r2SCAN+rVV10 gives HfPd6Al (#123) a density of electronic states g(E) within roughly 0.4 eV on either side of the Fermi level of 0.409 states/eV per atom.